{"formula": "orthorhombic Ba2PbF6", "sg": "Immm", "case": "biaxial ε∥ = +0.8%, (010) plane", "xc": "SevenNet-l3i5+D3(BJ) (machine-learned potential)", "lowest optical phonon at the zone centre (negative if imaginary) [cm⁻¹]": -28.35}
{"formula": "tetragonal CaRu2Sb2", "sg": "I4/mmm", "xc": "PET-OMat-S (machine-learned potential)", "lowest optical phonon at the zone centre (negative if imaginary) [cm⁻¹]": 95.64}
{"formula": "tetragonal Pb4SSe2Te", "sg": "P4/mmm", "case": "biaxial ε∥ = +0.5%, (001) plane", "xc": "PET-MAD-S 1.6 (machine-learned potential)", "lowest optical phonon at the zone centre (negative if imaginary) [cm⁻¹]": -74.43}
{"formula": "monoclinic AgVF6", "sg": "C2/m", "case": "uniaxial strain ∥ [010]: +2%", "xc": "DFT (PBEsol)", "lowest optical phonon at the zone centre (negative if imaginary) [cm⁻¹]": -32.69}
{"formula": "rhombohedral Cs3Li3P2", "sg": "R-3m", "case": "keeping the Cs3Li3As2 lattice", "xc": "hybrid DFT (HSE06)", "lowest optical phonon at the zone centre (negative if imaginary) [cm⁻¹]": 27.21}
{"formula": "LiCaAs", "sg": "P4/nmm", "xc": "DFT (PBEsol)", "lowest optical phonon at the zone centre (negative if imaginary) [cm⁻¹]": -136.9, "mean electronic relative permittivity": 7.193, "long-wavelength refractive index (mean over directions)": 2.682}
{"formula": "Cu2MnTiS2Se2", "sg": "Fmm2", "xc": "hybrid DFT (HSE06)", "remark": "not the ground state", "lowest optical phonon at the zone centre (negative if imaginary) [cm⁻¹]": 55.68}
{"formula": "monoclinic ZrMoSe2Te2", "sg": "P2/m", "xc": "r2SCAN+rVV10", "lowest optical phonon at the zone centre (negative if imaginary) [cm⁻¹]": 77.83}
{"formula": "orthorhombic Hg3Se2Te", "sg": "Pmm2", "xc": "PET-OMat-S (machine-learned potential)", "lowest optical phonon at the zone centre (negative if imaginary) [cm⁻¹]": 17.46}
{"formula": "CaYPt2", "sg": "P4/mmm", "xc": "hybrid DFT (HSE06)", "lowest optical phonon at the zone centre (negative if imaginary) [cm⁻¹]": 70.17}
{"formula": "triclinic Mg2Zn3CdS2Se4", "sg": "P1", "case": "biaxial ε∥ = -1.5%, (100) plane", "xc": "DFT (r2SCAN)", "lowest optical phonon at the zone centre (negative if imaginary) [cm⁻¹]": 51.40}
{"formula": "cubic In4LaY", "sg": "F-43m", "xc": "hybrid DFT (HSE06)", "lowest optical phonon at the zone centre (negative if imaginary) [cm⁻¹]": 36.74}
{"formula": "CsRbCdCa2O4", "sg": "Cm", "xc": "DFT (r2SCAN)", "lowest optical phonon at the zone centre (negative if imaginary) [cm⁻¹]": -67.03, "mean electronic relative permittivity": 3.499, "long-wavelength refractive index (mean over directions)": 1.871}
{"formula": "trigonal Se", "sg": "P3121", "case": "-2.25% equibiaxial strain in (10-10), other strain components zero", "xc": "r2SCAN+D3(BJ)", "lowest optical phonon at the zone centre (negative if imaginary) [cm⁻¹]": 116.9}
{"formula": "cubic Ir7Sn", "sg": "Fm-3m", "xc": "PET-MAD-S 1.6 (machine-learned potential)", "lowest optical phonon at the zone centre (negative if imaginary) [cm⁻¹]": 80.17}
{"formula": "trigonal Pd2CuAl3", "sg": "P-3m1", "xc": "DFT (r2SCAN)", "lowest optical phonon at the zone centre (negative if imaginary) [cm⁻¹]": 95.28}